Simulation summary

## Al$_5$N$_4$P (space group I$\bar{4}$m2), neutral P vacancy, 50-atom cell, from the pure elements
r2SCAN+rVV10 results
formation energy E$_f$: -0.4 eV

## CaSc$_2$SiN$_4$ (space group Cmcm), neutral Ca vacancy, 48-atom cell, from the pure elements
HSE06 results
remark: doubtful: it includes the strain energy of another functional's geometry
formation energy E$_f$: 6.8 eV

## Hf3SnSe8 (space group P2/m), neutral Sn-on-Se antisite (site 2 of 3), 24-atom cell, from the pure elements
LDA results
remark: doubtful: it includes the strain energy of another functional's geometry
formation energy E$_f$: 1.0 eV

## Sr2Pd3AgBi4 (space group P-4m2), neutral O interstitial, 30-atom cell, from the pure elements
MACE-MPA-0 (machine-learned potential) results
formation energy E$_f$: -2.0 eV

## Pd$_2$AgSe$_4$ (space group Fd$\bar{3}$m), neutral Se vacancy, 56-atom cell, from the pure elements
MACE-MPA-0 (machine-learned potential) results
formation energy E$_f$: 1.1 eV

## ordered Ga$_{0.4}$Al$_{0.6}$Sb (space group I$\bar{4}$m2), neutral Sb self-interstitial, 30-atom cell, from the pure elements
PBEsol results
formation energy E$_f$: 3.0 eV

## NaAlP2S6 (space group Fdd2), neutral Li interstitial, 40-atom cell, from the pure elements
LDA results
remark: doubtful: it includes the strain energy of another functional's geometry
formation energy E$_f$: -0.7 eV

## WVS3Se (space group P3m1), neutral V vacancy (next to 3 S and 3 Se), 36-atom cell, from the pure elements
GAM results
remark: doubtful: it includes the strain energy of another functional's geometry
formation energy E$_f$: 2.8 eV

## AuCu$_3$Sn$_2$Bi$_2$ (space group P3m1), neutral Sn on the Au site, 32-atom cell, from the pure elements
PBEsol results
formation energy E$_f$: 0.7 eV

## ordered Mg$_{0.5}$Cd$_{0.5}$S (space group P$\bar{4}$m2), neutral Cd on the S site, 32-atom cell, from the pure elements
PBEsol+D3(BJ) results
remark: doubtful: it includes the strain energy of another functional's geometry
formation energy E$_f$: 5.3 eV

## Co$_7$Ge (space group Pmm2), neutral Co vacancy (site 2 of 5), 32-atom cell, Ge-rich
r2SCAN results
formation energy E$_f$: 1.3 eV

## La$_2$Pt$_3$Sn (space group P6$_3$/mmc), neutral Pt on the Sn site, 36-atom cell, from the pure elements
TM results
remark: doubtful: it includes the strain energy of another functional's geometry
formation energy E$_f$: 0.7 eV

## ordered W$_{0.25}$Mo$_{0.75}$S$_{0.75}$Te$_{1.25}$ (space group Pm), neutral S on the Te site (site 2 of 5), 24-atom cell, from the pure elements
HSE06 results
remark: doubtful: it includes the strain energy of another functional's geometry
formation energy E$_f$: -0.7 eV

## ordered LaZn$_2$Sn$_{0.5}$Ge$_{1.5}$ (space group P$\bar{4}$m2), neutral Sn on the Ge site (4-fold site), 30-atom cell, from the pure elements
rev-vdW-DF2 results
remark: doubtful: it includes the strain energy of another functional's geometry
formation energy E$_f$: 0.2 eV

## Ti4AgAl5 (space group P4/mmm), neutral Ti vacancy (site 2 of 2), 40-atom cell, from the pure elements
r2SCAN results
formation energy E$_f$: 1.9 eV

## ScAsSe (space group I4/mmm), neutral As vacancy, 30-atom cell, from the pure elements
PET-OMat-S (machine-learned potential) results
formation energy E$_f$: 0.6 eV

## Pd$_{12}$Ag$_3$Cu (space group P4/mmm), neutral Ag vacancy (site 1 of 2), 32-atom cell, from the pure elements
r2SCAN results
formation energy E$_f$: 1.5 eV

## In3Ga5P5As3 (space group Pmm2), neutral As vacancy (next to 2 Ga and 2 In), 32-atom cell, from the pure elements
PBEsol results
formation energy E$_f$: 2.0 eV

## Sr$_2$NiCu$_3$Si$_2$ (space group P3m1), neutral Si on the Cu site (site 2 of 3), 32-atom cell, from the pure elements
r2SCAN results
formation energy E$_f$: -0.3 eV

## Pb$_5$Sn$_3$SSe$_7$ (space group Pm), neutral Pb on the Se site (site 1 of 7), 32-atom cell, from the pure elements
HSE06 results
remark: doubtful: it includes the strain energy of another functional's geometry
formation energy E$_f$: 2.7 eV

## Sr2NiCuSb2 (space group P-6m2), neutral Ni vacancy, 24-atom cell, from the pure elements
r2SCAN results
formation energy E$_f$: -0.1 eV

## Pd$_3$Se$_2$ (space group R32), neutral Se self-interstitial, 45-atom cell, Pd-rich
HSE06 results
remark: doubtful: it includes the strain energy of another functional's geometry
formation energy E$_f$: 3.0 eV

## Zr$_3$Pd$_4$Sb$_4$ (space group P1), neutral Zr vacancy (8-fold site), 33-atom cell, from the pure elements
r2SCAN+SOC results
remark: doubtful: it includes the strain energy of another functional's geometry
formation energy E$_f$: 2.4 eV

## Cs$_2$IrPdO$_6$ (space group P$\bar{3}$m1), neutral O vacancy, 30-atom cell, from the pure elements
r2SCAN+D3(BJ) results
remark: not the ground state; doubtful: it includes the strain energy of another functional's geometry
formation energy E$_f$: 1.8 eV

## SiAs$_2$, neutral Si vacancy (site 2 of 2) in a sheet, 48-atom cell, As-rich
r2SCAN results
formation energy E$_f$: 2.0 eV

## MgCuSnS4 (space group Imma), neutral S-on-Cu antisite, 28-atom cell, from the pure elements
HSE06 results
remark: doubtful: it includes the strain energy of another functional's geometry
formation energy E$_f$: 0.5 eV

## PuSi$_2$ (space group P6/mmm), neutral Pu vacancy, 36-atom cell, Pu-rich
r2SCAN results
remark: not the ground state; doubtful: it includes the strain energy of another functional's geometry
formation energy E$_f$: 3.0 eV

## MgCd3Zn2O6 (space group Cm), neutral O vacancy (site 6 of 6), 24-atom cell, from the pure elements
HSE06 results
remark: doubtful: it includes the strain energy of another functional's geometry
formation energy E$_f$: 3.1 eV

## Mg2CdZnSe4 (space group Cm), neutral Cd interstitial, 32-atom cell, from the pure elements
HSE06 results
formation energy E$_f$: 2.5 eV

## PdNiGe (space group P4/nmm), neutral N interstitial, 24-atom cell, from the pure elements
r2SCAN results
formation energy E$_f$: 3.9 eV

## Zr$_2$TiSe$_6$ (space group P$\bar{3}$m1), neutral Se vacancy (site 3 of 3), 36-atom cell, from the pure elements
rVV10 results
formation energy E$_f$: 3.3 eV

## ordered In$_{0.875}$Ga$_{0.125}$Te$_{0.375}$Se$_{0.625}$ (space group P3m1), neutral Se vacancy (site 1 of 5), 48-atom cell, from the pure elements
MACE-MPA-0+D3(BJ) (machine-learned potential) results
formation energy E$_f$: 2.4 eV